Computed values

scission of surface-bound SiH2CH3 into surface-bound CH3 and SiH2 on Ni(111) / harmonic transition-state theory on r2SCAN+rVV10//rev-vdW-DF2 (remark: the same calculation in rev-vdW-DF2 missed its lab check on barriers) / log10(kf/s⁻¹) at 200 °C 1.1 / log10(kf/s⁻¹) at 300 °C 3.1 / log10(kf/s⁻¹) at 400 °C 4.4 / log10(k_rev/s⁻¹) at 300 °C, per site at unit coverages 7.4
reaction HCOOH* + F* → HCOO* + HF* on the Mo(110) surface / harmonic transition-state theory on rev-vdW-DF2 (remark: this method missed its lab check on barriers) / log10 of the forward rate coefficient in s⁻¹ per surface site at 200 °C, for unit coverages of the reactants 9.2 / log10 of the forward rate coefficient in s⁻¹ per surface site at 300 °C, for unit coverages of the reactants 10.2 / log10 of the forward rate coefficient in s⁻¹ per surface site at 400 °C, for unit coverages of the reactants 10.9 / log10(k_rev/s⁻¹) at 300 °C, per site at unit coverages 13.1